Simulation summary

HSE06 hybrid DFT predicts that the (001) surface of B₄C (boron carbide) (#8) (terminated by 2 B, with 2 B, 2 B and B beneath, from the bulk band edges) has a VBM depth below vacuum of 6.60 eV. r2SCAN meta-GGA gives Sm₂(CN₂)₃ (110) (#12) (CN₂-terminated, with Sm beneath, from the bulk band edges) (remark: 4f levels left out) a VBM depth below vacuum of 5.84 eV. HSE06 hybrid DFT predicts that the (001) surface of RbAlF₄ (rubidium tetrafluoroaluminate) (#127) (terminated by a half-occupied layer of Rb, with F beneath, from the bulk band edges) has a VBM depth below vacuum of 7.38 eV. r2SCAN+U predicts that Sr₆Ni₅O₁₅ (101̄1) (#155) (O-terminated, with O and SrNi beneath, from the bulk band edges) has a VBM depth below vacuum of 4.82 eV. HSE06 hybrid DFT gives ordered CdTe₀.₇₅Se₀.₂₅ (110) (#215) (Cd-terminated, with 2 Te beneath, from the bulk band edges) a VBM depth below vacuum of 5.87 eV. HSE06 hybrid DFT predicts that Sr₄SnSe₅ (110) (#79) (terminated by a half-occupied layer of SnSe, with SrSe beneath, from the bulk band edges) has a VBM depth below vacuum of 4.91 eV. HSE06 hybrid DFT gives the (011) surface of LiSCN (lithium rhodanide) (#62) (S-terminated, with Li beneath, from the bulk band edges) a VBM depth below vacuum of 6.48 eV. HSE06 hybrid DFT predicts that Ba₂Mn₂As₂O (001) (#12) (Ba-terminated, with As beneath, from the bulk band edges) has a VBM depth below vacuum of 3.39 eV.